Crystal; Space group; Theory; Zinc electric field gradient (V_zz) [×10²¹ V/m²]
Y6Mg23Zn; Fm-3m; DFT-r2SCAN; 0.00